Zn2OSe (space group I-42d); DFT (r2SCAN); shear modulus: 35 GPa; Young's modulus: 95 GPa
ordered Mg0.25Zn0.75S (space group P-43m); DFT (r2SCAN); shear modulus: 30 GPa; Young's modulus: 80 GPa
α-SrCN2; r2SCAN+rVV10; shear modulus: 16 GPa; Young's modulus: 44 GPa
chalcopyrite AgGaSe2; DFT (r2SCAN); shear modulus: 17 GPa; Young's modulus: 47 GPa